First-principles data

Calculations on YZrCo4 (space group F-43m) with DFT (PBEsol) yield an ωln of 18.8 meV and a product λ⟨ω²⟩ of EPC constant and mean square phonon frequency of 145 meV². Calculations on TiCrAs (space group P6̄2m) with DFT (PBEsol) yield an ωln of 22.3 meV and a product λ⟨ω²⟩ of EPC constant and mean square phonon frequency of 191 meV². With DFT (PBEsol), we obtain for L12 Ni₃Ge an ωln of 16.2 meV and a product λ⟨ω²⟩ of EPC constant and mean square phonon frequency of 43 meV². Calculations on CoSi2P3 (space group Imm2) with DFT (PBEsol) yield an ωln of 15.1 meV, a London magnetic penetration depth of the defect-free crystal of 64 nm, a ξ_clean of 369 nm, a spread of SC gap Δ(k) over the FS of 42 % and a product λ⟨ω²⟩ of EPC constant and mean square phonon frequency of 320 meV².